Simulation summary

Crystal, Symmetry, Method, Remark, Energy of mixing from Ga2NP and Al2NP in the Pmn21 structure [meV/atom]
AlGaNP, Pmn21, SCAN, doubtful: it includes the strain energy of another functional's geometry, 69.15